Computed values

SrHI3O9 in No. 14 | PBEsol | volume: 14.5 A^3/atom
Ag2WO4 (silver tungstate) in No. 34 | revPBE (remark: the highest of several in any direction) | ωLO(q → 0): 858 cm^-1
HoB2 in P6/mmm | PBEsol | cell parameter a: 3.256 Å | unit cell dimension c: 3.793 Å; vs measured: a = 3.279, c = 3.811 Å (AlB2 type, high-pressure synthesis)
α-cesium chloride in No. 221 | PBE+D3 | heat of formation: -2.11 eV atom⁻¹; vs measured: formation enthalpy = -443 kJ/mol (CsCl type)